{"formula": "tetragonal Pt₈Co", "sg": "I4/mmm", "case": "under biaxial strain of +1.5% in the (001) plane, other dimensions fixed", "xc": "DFT-LDA", "net moment [μB/atom]": 0.45}
{"formula": "orthorhombic In₃Nb₂HfTi₆", "sg": "Cmmm", "xc": "r2SCAN meta-GGA", "density of states within about 0.4 eV of the Fermi level [states/eV per atom]": 1.089, "highest zone-centre vibration of the computed cell [cm⁻¹]": 246.3, "energy of mixing from Ti2NbIn and Ti2HfIn in the P4/mmm structure [meV/atom]": 8.68}